First-principles data

Crystal & Symmetry & Case & Method & Remark & Result \\
\hline
KCd$_2$F$_5$ & #71 & (100) slab, 3.5 Å film & r2SCAN & - & E$_{vac}$ − E$_{CBM}$ 2.92 eV \\
Au$_3$CuIn & #14 & - & r2SCAN & - & formation energy -0.11 eV atom⁻¹ \\
half-Heusler TiPtGe & #216 & sodium incorporated on the platinum sublattice, 1 in 8 & r2SCAN & - & total spin magnetic moment of the cell 1 μB; highest spin magnetic moment among all atomic sites 0.175 μB \\
Ba$_2$Ag$_6$In & #164 & - & r2SCAN & - & formation energy -0.21 eV atom⁻¹ \\
InGa$_4$P$_4$As & #8 & - & HISS+SOC & - & computed energy band gap 2.41 eV \\
CsCuF$_3$ & #140 & - & PBEsol & - & DOS within ~0.4 eV of E$_F$ 0.221 states/eV per atom; Voigt–Reuss–Hill shear modulus 17.15 GPa; polycrystalline Young's modulus (Hill) 43.76 GPa; c$_{11}$ 44.10 GPa; c$_{12}$ 9.89 GPa; c$_{13}$ 25.92 GPa \\
Mg$_3$Y$_2$Au$_4$ & - & film, in (10$\bar{1}$0) orientation,, about 8 Å thick (on the ordered crystal's own axes) & HSE12 & - & WF 3.23 eV \\
WRu$_3$Ge$_4$ & #146 & neutral ruthenium-on-tungsten antisite defect, 32-atom cell & PBEsol & - & DOS within ~0.4 eV of E$_F$ 0.619 states/eV per atom \\
TaWGeSi3 & P4mm & Zr substituting for W, 1 in 4 & HSE06 & - & substitution energy -0.30 eV \\
PdCo7Si2Ge2 & Pm & neutral Ge vacancy (site 2 of 2), 24-atom cell, from the pure elements & LDA & doubtful: it includes the strain energy of another functional's geometry & formation energy E$_f$ 3.50 eV \\
HfTaTeSSe$_2$ & #12 & - & HSE06+D3(BJ) & doubtful: it includes the strain energy of another functional's geometry & energy relative to the composition-weighted average of HfTaS$_2$Se$_2$ and HfTaTe$_2$Se$_2$ in their P2/m forms 12.07 meV/atom \\
TiO$_2$-II & - & iridium incorporated on the titanium sublattice, 1 in 8 & PBEsol & - & lattice parameter along the a axis 4.527 angstrom; cell length b 5.503 angstrom; lattice parameter c 4.924 angstrom; mean distance between the dopant and its 6 nearest neighbours 1.981 angstrom; volume change per atom 0.805 % \\
MgCu$_5$ & #155 & - & BEEF-vdW & - & DOS within ~0.2 eV of E$_F$ 0.292 states/eV per atom \\
GaB$_4$P$_4$Sb & #82 & neutral interstitial hydrogen, 30-atom cell & r2SCAN & - & largest displacement of a host atom 0.462 angstrom \\
Sr$_2$Cu$_4$ZnSi$_3$ & #21 & gallium incorporated on the silicon sublattice (4-fold site), 1 in 9 & OFR2 & - & DOS within ~0.4 eV of E$_F$ 0.408 states/eV per atom \\
Pd$_7$CuAs$_2$ & #139 & germanium incorporated on the arsenic sublattice, 1 in 6 & r2SCAN & - & DOS within ~0.4 eV of E$_F$ 0.445 states/eV per atom \\
NiAg$_2$Cu$_5$ & #47 & zinc incorporated on the copper sublattice (next to 2 Ag and 10 Cu), 1 in 20 & r2SCAN & - & lattice parameter along the a axis 2.682 angstrom; cell length b 5.297 angstrom; lattice parameter c 7.258 angstrom; mean distance between the dopant and its 12 nearest neighbours 2.674 angstrom; volume change per atom 0.456 % \\
Nb$_4$Rh & #166 & neutral missing niobium atom (next to 5 Nb and 3 Rh), 35-atom cell, Nb-rich & HSE06 & doubtful: it includes the strain energy of another functional's geometry & formation energy E$_f$ 2.91 eV \\
NbMnRuIr & #216 & (110) slab, 4.4 Å film & vdW-DF & - & magnetic moment per atom 0.94 Bohr magnetons per atom \\
Y3Rh2In & P4/mmm & (110) surface, 7.2 Å film & vdW-DF2 & - & WF 3.76 eV \\
Ag$_2$CdGeSe$_3$Te & #8 & (010) slab, 4.2 Å film & HISS & - & computed energy band gap 2.80 eV \\
Ti5GaSb2 & I4/mcm & (101) surface, 6.9 Å film & r2SCAN & - & WF 3.76 eV \\
TaNbW$_2$Co$_{12}$ & #25 & neutral missing tungsten atom (site 2 of 2), 32-atom cell, from the pure elements & PET-OMat-S (machine-learned potential) & - & formation energy E$_f$ 3.62 eV \\
TiWCu & - & film, in (100) orientation,, about 8 Å thick (on the ordered crystal's own axes), with Pt for the outermost Cu & HSE06 & - & DOS within ~0.2 eV of E$_F$ 0.459 states/eV per atom \\